Simulation summary

r²SCAN ΔSCF gives an O atom (of a hydroxyl; neighbours In at 2.22 Å (which has 5 O), In at 2.23 Å (6 O), In at 2.41 Å (3 O); H at 0.972 Å; 0.97 Å from the defect) at interstitial H (charge -1; as a hydroxyl; nearest metals In at 2.5 Å, In at 2.7 Å, Zn at 2.8 Å, In at 2.8 Å and In at 3.1 Å) in low-density amorphous InGaZnO4 (5.24 g/cm³) (remark: a learned potential made the glass; metals trap two of the electrons, and in HSE06 such forms are almost never as stable as charge +1; includes a lasting rearrangement of the glass; without the cell's charged background, about 0.2 eV higher per unit of positive charge) a core-level O 1s binding-energy shift (relative to its element's mean in the defect-free film) of 1.47 eV.
r²SCAN ΔSCF predicts that an O atom (neighbours Zn at 1.95 Å (which has 3 O), Zn at 1.98 Å (4 O), Zn at 2.10 Å (3 O), In at 2.22 Å (6 O), Zn at 2.41 Å (4 O); 2.23 Å from the defect) at an O vacancy holding one H (charge -1; as H on metal; the missing O was bonded to 4 Zn; nearest metals Zn at 1.3 Å, Zn at 1.7 Å, Zn at 1.7 Å, Zn at 2.8 Å and In at 3.3 Å) in indium zinc oxide (amorphous, 1 In per 3 Zn) (remark: not checked against measurements; a learned potential made the glass; it may ionize in a larger cell; metals trap two of the electrons, and in HSE06 such forms are almost never as stable as charge +1; includes a lasting rearrangement of the glass; without the cell's charged background, about 0.2 eV higher per unit of positive charge) has a core-level O 1s binding-energy shift (relative to its element's mean in the defect-free film) of -0.54 eV.
PBEsol ΔSCF on r²SCAN geometries gives Si on Hf's site next to interstitial O in HfZrO4 (Pc) (polar orthorhombic phase, Hf and Zr in alternate (001) planes, charge +2, on the O site with 2 Hf at 2.13 to 2.25 Å and 2 Zr at 2.13 to 2.26 Å, atom: O with 1 O at 1.48 Å, 1 Hf at 2.06 Å and 1 Zr at 2.21 Å, part of the defect) (remark: such values missed their lab check) a core-level O 1s binding-energy shift (relative to the mean over O's sites in the perfect crystal) of 2.53 eV.
r²SCAN ΔSCF predicts that an O atom (bonded to 1 Ta at 1.88 Å and 1 Hf at 2.04 Å with an angle of 109°; 1.8 Å into the amorphous HfO2 from the electrode's outer plane) in a stack of TaN(001)/a-HfO2/TaN(001) MIM structure with 4.8 added oxygen atoms per nm² (remark: atoms' shifts narrowly missed their lab check; one small model of the interface; the stack has a lower, rebuilt form; the shift's zero is unsure by a few tenths of an eV) has a core-level O 1s binding-energy shift (relative to the mean line 3 to 5.5 Å from the metal in the amorphous HfO2) of -1.08 eV.
r²SCAN ΔSCF predicts that an O atom (neighbours Zn at 2.00 Å (which has 3 O), Zn at 2.02 Å (5 O), In at 2.06 Å (5 O), In at 2.14 Å (5 O); 2.75 Å from the defect) at an O vacancy holding one H (charge +1; as H on metal; the missing O was bonded to 3 In and 1 Zn; nearest metals Zn at 1.9 Å, In at 2.2 Å, In at 2.6 Å, In at 2.7 Å and Zn at 2.7 Å) in indium zinc oxide (amorphous, 1 In per 1 Zn) (remark: not checked against measurements; a learned potential made the glass; without the cell's charged background, about 0.2 eV higher per unit of positive charge) has a core-level O 1s binding-energy shift (relative to its element's mean in the defect-free film) of 0.32 eV.
r²SCAN ΔSCF on r²SCAN+rVV10 geometries predicts that an O atom (bonded to W, and to Si of the surface) of intact adsorbed WOCl4 on clean (010) face of orthorhombic NiSi (Pnma, shortest axis b) (adsorbate coverage of 0.89 per nm²) (remark: not checked against measurements; the thin slab distorts; the surface is metastable, as it has a lower form; at best metastable, as a reacted form is lower) has a core-level O 1s binding-energy shift (relative to O bonded to W in gaseous WOCl4, after adding the adsorbate-free surface's work function) of -3.12 eV, an initial-state part of the O 1s shift (relative to O bonded to W in gaseous WOCl4, after adding the adsorbate-free surface's work function) of -0.91 eV and a final-state (screening) part of the O 1s shift (relative to O bonded to W in gaseous WOCl4, after adding the adsorbate-free surface's work function) of -2.21 eV.
PBEsol ΔSCF on r²SCAN geometries predicts that Ga on In's site next to interstitial F in bixbyite In2O3 (Ia-3) (charge -1, on the In site with 6 O at 2.18 Å, atom: O with 1 Ga at 1.92 Å, 3 In at 2.18 to 2.37 Å and 1 F at 2.47 Å, 1.9 Å from the defect) (remark: such values missed their lab check) has a core-level O 1s binding-energy shift (relative to the perfect crystal) of -0.71 eV.
r²SCAN ΔSCF predicts that an O atom (bonded to 1 Si at 1.61 Å and 1 Ta at 2.02 Å with an angle of 132°; 2.1 Å into the amorphous SiO2 from the electrode's outer plane) in a stack of TaN(001)/a-SiO2/TaN(001) MIM structure with 4.0 added oxygen atoms per nm² (remark: atoms' shifts narrowly missed their lab check; one small model of the interface; the shift's zero is unsure by a few tenths of an eV) has a core-level O 1s binding-energy shift (relative to the mean line 3 to 5.5 Å from the metal in the amorphous SiO2) of -1.57 eV.
LAK ΔSCF on r²SCAN geometries gives the O atom (of those within 4 Å) whose 1s level changes most at interstitial H (charge -1) in amorphous In-Ga-Zn oxide (In:Ga:Zn = 2:2:1) (remark: not checked against measurements; a learned potential made the glass; without the cell's charged background, about 0.2 eV higher per unit of positive charge; some sites aren't minima in HSE06; some sites include a lasting rearrangement of the glass; most sites probably have a lower form) a core-level O 1s binding-energy shift (relative to its element's mean in the defect-free film, mean over the 3 sites where it's bonded to 4 In) of -0.72 eV, a core-level O 1s binding-energy shift (relative to its element's mean in the defect-free film, mean over the 3 sites where it's bonded to 1 In and 2 Ga) of -0.22 eV and a core-level O 1s binding-energy shift (relative to its element's mean in the defect-free film, mean over the 4 sites where it's bonded to 1 In, 1 Ga and 1 Zn) of -0.45 eV.
HSE06 ΔSCF on r²SCAN geometries predicts that an O atom (neighbours Ga at 1.92 Å (which has 4 O), In at 2.05 Å (5 O), In at 2.14 Å (6 O)) in amorphous In-Ga oxide (In:Ga = 1:2) (defect-free, quenched sample 2) (remark: not checked against measurements; a learned potential made the glass) has a core-level O 1s binding-energy shift (relative to its element's mean in the defect-free film) of -0.64 eV.
PBEsol ΔSCF on r²SCAN+rVV10 geometries predicts that an O atom (bonded to C and Al, and to Si of the surface) of intact adsorbed AlMe2(OiPr) on amorphous SiO2 with 4.1 Si-CH3 per nm² (coverage 0.69 per nm²) (remark: not checked against measurements; one small patch, and a learned potential made the glass) has a core-level O 1s binding-energy shift (relative to O bonded to C and Al in gaseous AlMe2(OiPr)) of 1.04 eV.
r²SCAN ΔSCF predicts that an O atom (neighbours Ga at 1.77 Å (which has 3 O), Zn at 1.96 Å (4 O), Zn at 2.02 Å (4 O); 1.86 Å from the defect) at an O vacancy (charge +2; the missing O was bonded to 1 Ga and 2 Zn; nearest metals Zn at 2.0 Å, Ga at 2.0 Å, Zn at 2.5 Å, Zn at 3.2 Å and Ga at 3.2 Å) in amorphous Ga-Zn oxide (Ga:Zn = 1:5) (remark: not checked against measurements; a learned potential made the glass; without the cell's charged background, about 0.2 eV higher per unit of positive charge) has a core-level O 1s binding-energy shift (relative to its element's mean in the defect-free film) of 0.70 eV.
LAK ΔSCF on r²SCAN geometries predicts that an O atom (neighbours In at 2.04 Å (which has 5 O), In at 2.07 Å (5 O), In at 2.08 Å (5 O)) in amorphous oxide with a metal composition of In:Ga:Zn = 3:1:2 (sample 3, generated by quenching, no defect introduced) (remark: not checked against measurements; a learned potential made the glass) has a core-level O 1s binding-energy shift (relative to its element's mean in the defect-free film) of -0.41 eV.
r²SCAN ΔSCF gives substitutional La on the Al site in α-Al2O3 (charge 0, atom: O with 4 Al at 1.88 to 2.09 Å and 1 La at 2.85 Å, 2.9 Å from the defect) (remark: such values missed their lab check) a core-level O 1s binding-energy shift (relative to the perfect crystal) of 0.10 eV, an initial-state part of the O 1s shift (relative to the perfect crystal) of 0.33 eV and a final-state (screening) part of the O 1s shift (relative to the perfect crystal) of -0.23 eV.
r²SCAN ΔSCF on HSE06 geometries predicts that an O atom (bonded to 2 Si at 1.62 to 1.65 Å with an angle of 132°; 3.1 Å from the defect's centre; 1.5 Å into the amorphous SiO2 from the interface) at a Si dangling bond (backed by three Si, a centre of the Pb family) (charge 0; spin moment 1 μB; 0.9 Å into the Si from the interface) in a stack of SiO2-covered Si(001) (model #3) (remark: atoms' shifts narrowly missed their lab check; one small model of the interface; the mean of any spin-split line) has a core-level O 1s binding-energy shift (relative to the mean line inside the amorphous SiO2 without the defect) of -0.86 eV.
r²SCAN ΔSCF gives an O atom (of a hydroxyl; neighbours Zn at 1.99 Å (which has 4 O), Zn at 2.03 Å (4 O), Zn at 2.09 Å (4 O); H at 0.967 Å; 0.97 Å from the defect) at interstitial H (charge +1; as a hydroxyl; nearest metals Zn at 2.5 Å, Zn at 2.5 Å, Zn at 2.5 Å, Ga at 3.2 Å and Ga at 3.2 Å) in amorphous oxide with a metal composition of In:Ga:Zn = 1:2:1 (remark: a learned potential made the glass; without the cell's charged background, about 0.2 eV higher per unit of positive charge) a core-level O 1s binding-energy shift (relative to its element's mean in the defect-free film) of 1.71 eV.